Calculated properties

When Mn3CoGa4 in P4/mmm (+1% (110) biaxial strain) is calculated with PBEsol+DMFT, the largest long-lived d-shell local moment in the paramagnetic state is 2.676 μB and the largest instantaneous d-electron local moment is 3.059 μB.

We ran PBEsol+DMFT on FeCo2Ga in Fm-3m (at 1.5 GPa) and found that its largest long-lived d-shell local moment in the paramagnetic state is 2.586 μB and its largest instantaneous d-electron local moment is 2.790 μB.

We ran PBEsol+DMFT on Y5Rh2O12 in C2/m (at 16 GPa) and found that its largest long-lived d-shell local moment in the paramagnetic state is 0.827 μB and its largest instantaneous d-electron local moment is 1.523 μB.

We ran PBEsol+DMFT on HfNbPtS6 in P3m1 and found that its largest long-lived d-shell local moment in the paramagnetic state is 0.226 μB, its largest instantaneous d-electron local moment is 1.681 μB and its quasiparticle mass renormalization is 1.158.

We ran PBEsol+DMFT on Ba2Fe2OSe2Cl2 in I4/mmm and found that its largest long-lived d-shell local moment in the paramagnetic state is 3.851 μB and its largest instantaneous d-electron local moment is 3.873 μB.

We ran PBEsol+DMFT on NbPd in P4/mmm and found that its largest long-lived d-shell local moment in the paramagnetic state is 0.132 μB, its largest instantaneous d-electron local moment is 1.760 μB and its quasiparticle mass renormalization is 1.123.

When FeCo2Ge in P4/mmm (-1.6% (001) biaxial strain) is calculated with PBEsol+DMFT, the largest long-lived d-shell local moment in the paramagnetic state is 2.419 μB and the largest instantaneous d-electron local moment is 2.652 μB.

We ran PBEsol+DMFT on TaRhCo4 in F-43m and found that its largest long-lived d-shell local moment in the paramagnetic state is 0.556 μB, its largest instantaneous d-electron local moment is 1.532 μB and its quasiparticle mass renormalization is 1.771.

When Co2Pt5Ni3 in C2/m (-0.8% (001) biaxial strain) is calculated with PBEsol+DMFT, the largest long-lived d-shell local moment in the paramagnetic state is 1.328 μB, the largest instantaneous d-electron local moment is 1.810 μB and the quasiparticle mass renormalization is 2.236.

When Y4Co3Zn in Pmm2 is calculated with PBEsol+DMFT, the largest long-lived d-shell local moment in the paramagnetic state is 0.354 μB, the largest instantaneous d-electron local moment is 1.460 μB and the quasiparticle mass renormalization is 1.353.

We ran PBEsol+DMFT on La4CoBiSb in Amm2 (-1.5% uniaxial strain along [100]) and found that its largest long-lived d-shell local moment in the paramagnetic state is 0.087 μB, its largest instantaneous d-electron local moment is 1.380 μB and its quasiparticle mass renormalization is 1.032.

When VSn2 in P6422 is calculated with PBEsol+DMFT, the largest long-lived d-shell local moment in the paramagnetic state is 0.947 μB, the largest instantaneous d-electron local moment is 2.258 μB and the quasiparticle mass renormalization is 1.889.